We ran r²SCAN shifted to the HSE06 gap on trigonal Bi2 Cs2 Ga2 O7 (P3̄m1) and found that its n∞ is 1.83, its ion-clamped dielectric constant is 3.33, its 589 nm refractive index is 1.87, its birefringence in the long-wavelength limit is 0.038, its birefringence at 589 nm is 0.046 and its Abbe number Vd is 26.
When tetragonal Bi1 Ni1 O6 Sb1 (P4₂nm) is calculated with r²SCAN+U shifted to the HSE06 gap, the n∞ is 2.26, the ion-clamped dielectric constant is 5.11, the 589 nm refractive index is 2.50, the birefringence in the long-wavelength limit is 0.081, the birefringence at 589 nm is 0.036 and the absorption threshold for vertical transitions at α = 1 μm⁻¹ is 1.99 eV.
When Tl2Cu2AuBr6 (P-1) is calculated with r²SCAN+rVV10 shifted to the HSE06 gap, the n∞ is 2.98, the ion-clamped dielectric constant is 8.87, the 589 nm refractive index is 2.14, the birefringence in the long-wavelength limit is 1.341, the birefringence at 589 nm is 0.677 and the absorption threshold for vertical transitions at α = 1 μm⁻¹ is 0.92 eV.
We ran r²SCAN+U shifted to the HSE06 gap on LiMgMoF6 (P-31c) and found that its n∞ is 1.56, its ion-clamped dielectric constant is 2.43, its 589 nm refractive index is 1.57, its birefringence in the long-wavelength limit is 0.027, its birefringence at 589 nm is 0.028 and its Abbe number Vd is 61.
We ran r²SCAN+rVV10 shifted to the HSE06 gap on KNaPuBr6 (P-31c) and found that its n∞ is 1.81, its ion-clamped dielectric constant is 3.26, its 589 nm refractive index is 1.90, its birefringence in the long-wavelength limit is 0.043, its birefringence at 589 nm is 0.086 and its absorption threshold for vertical transitions at α = 1 μm⁻¹ is 2.29 eV.
When Ca3Al2N4 (Pnna) is calculated with r²SCAN shifted to the HSE06 gap, the n∞ is 2.17, the ion-clamped dielectric constant is 4.72, the 589 nm refractive index is 2.25, the birefringence in the long-wavelength limit is 0.031, the birefringence at 589 nm is 0.039 and the Abbe number Vd is 20.
When monoclinic Br4 Ca1 Yb1 (C2/m) is calculated with r²SCAN+rVV10 shifted to the HSE06 gap, the n∞ is 1.78, the ion-clamped dielectric constant is 3.17, the 589 nm refractive index is 1.82, the birefringence in the long-wavelength limit is 0.076, the birefringence at 589 nm is 0.100 and the Abbe number Vd is 21.
We ran r²SCAN+rVV10 shifted to the HSE06 gap on orthorhombic Cs2 Pd1 Pt2 S4 (Fmmm) and found that its n∞ is 2.50, its ion-clamped dielectric constant is 6.25, its 589 nm refractive index is 2.80, its birefringence in the long-wavelength limit is 0.119, its birefringence at 589 nm is 0.168 and its absorption threshold for vertical transitions at α = 1 μm⁻¹ is 2.01 eV.